gaseous NbO(OH)(OiPr)2 (name: hydroxodiisopropoxooxoniobium) was studied in ωB97M-V//ωB97X-D3(BJ), where its O 2p character of the orbital vacated on vertical ionization equals 73 %, its C 2p character of the orbital vacated on vertical ionization equals 18 %, its H 1s character of the orbital vacated on vertical ionization equals 5 % and its √⟨r²⟩ of the orbital emptied upon vertical ionization equals 2.4 angstrom.